Relaxed structures from a DFT study of Zr on La's site next to a vacancy of O in La2O3 (P-3m1); on the O site with 4 La at a mean 2.39 Å

They can include metastable forms, forms that only their symmetry keeps from distorting, and reference structures, such as a clean host or a free molecule. Many lattices were held, and may come from another functional. Learned potentials proposed many of the starting structures, and made any amorphous part.

A supercell with the defect (47 La, 71 O and 1 Zr atoms, net moment 1 μB), relaxed in HSE06:
119
Lattice="0 13.6321 0 11.8057 -6.816 0 0 -6.816 -12.254" pbc="T T T"
O 7.865 -6.767 -12.219
O 5.898 -3.396 -12.215
O 7.626 -0.098 -12.153
O 0.005 0.048 -12.22
O 1.972 3.42 -12.215
O 0.244 6.717 -12.153
La 5.947 -7.947 -10.754
La 9.838 -7.843 -10.761
La 0.005 -4.635 -10.801
La 1.923 -1.131 -10.755
La 7.865 2.181 -10.801
La 3.928 -4.542 -10.728
La 7.818 -4.516 -10.735
La 5.886 -1.14 -10.736
La 9.838 -1.145 -10.746
La 0.052 2.3 -10.735
La 3.942 2.274 -10.728
La 1.984 5.676 -10.736
O 7.931 -9.132 -10.191
O 11.745 -9.132 -10.19
O 1.988 -5.668 -10.053
O 5.887 -5.678 -10.072
O 9.838 -5.606 -10.134
O 3.865 -2.281 -10.084
O 7.87 -2.274 -10.053
O 1.984 1.138 -10.072
O 5.882 1.148 -10.053
O 9.838 1.103 -10.092
O 0 4.541 -10.052
O 4.005 4.535 -10.084
O 9.838 -7.911 -8.365
O 11.797 -11.379 -8.329
O 5.971 -7.947 -8.307
O 3.929 -4.533 -8.269
O 7.851 -4.543 -8.297
O 9.838 -1.156 -8.286
O 1.899 -1.131 -8.307
O 5.874 -1.134 -8.283
O 0.019 2.273 -8.297
O 3.941 2.283 -8.269
O 7.88 2.253 -8.329
O 1.997 5.682 -8.283
La 11.765 -9.128 -7.701
La 7.911 4.504 -7.701
La 5.894 -5.664 -7.633
La 9.838 -5.648 -7.648
La 3.901 -2.255 -7.65
La 7.85 -2.263 -7.64
La 5.917 1.137 -7.643
La 9.838 1.104 -7.643
La 1.977 1.152 -7.633
La 0.021 4.553 -7.64
La 3.97 4.561 -7.65
La 1.953 7.953 -7.644
O 9.838 3.444 -6.182
O 7.976 -6.76 -6.059
O 11.7 -6.761 -6.06
O 9.838 -3.464 -6.096
O 1.885 -3.373 -6.115
O 5.885 -3.393 -6.143
O 3.892 -0.006 -6.131
O 7.872 -0.015 -6.141
O 11.803 -0.016 -6.141
O 1.985 3.423 -6.143
O 5.985 3.443 -6.116
O 3.98 6.81 -6.131
La 9.838 -7.881 -4.633
La 3.948 -4.544 -4.611
La 7.906 -4.537 -4.608
La 11.77 -4.537 -4.608
La 9.838 -1.178 -4.566
La 1.949 -1.136 -4.614
La 5.893 -1.131 -4.614
La 3.922 2.272 -4.611
La 7.874 2.309 -4.591
La 11.802 2.309 -4.591
La 1.978 5.684 -4.614
La 5.921 5.68 -4.614
O 3.931 -2.272 -3.97
O 1.969 1.141 -3.967
O 5.918 1.148 -3.97
O 9.838 1.136 -3.952
O 3.939 4.544 -3.97
O 1.952 7.964 -3.97
O 5.901 7.957 -3.967
O 7.825 -2.268 -3.944
O 0.046 4.548 -3.943
O 7.94 4.591 -3.909
O 11.736 4.591 -3.909
O 7.923 -4.735 -2.173
O 11.753 -4.735 -2.173
O 1.988 -1.163 -2.203
O 5.926 -1.144 -2.161
O 3.956 2.27 -2.183
O 7.877 2.331 -2.152
O 11.799 2.33 -2.152
O 1.944 5.672 -2.161
O 5.883 5.653 -2.204
O 3.914 9.086 -2.184
O 9.838 -1.096 -2.109
O 9.837 6.167 -2.148
Zr 9.838 -5.399 -1.803
La 7.902 -2.353 -1.556
La 11.774 -2.353 -1.556
La 3.953 -2.281 -1.527
La 2.004 1.095 -1.515
La 5.925 1.14 -1.525
La 9.838 1.184 -1.525
La 3.918 4.535 -1.527
La 7.9 4.662 -1.502
La 11.776 4.661 -1.502
La 5.867 7.911 -1.514
La 1.946 7.956 -1.525
O 9.838 -3.727 -0.32
O 1.925 3.342 -0.07
O 9.838 3.627 -0.103
O 5.946 10.158 -0.071
O 3.953 -0.001 -0.021
O 3.918 6.815 -0.021
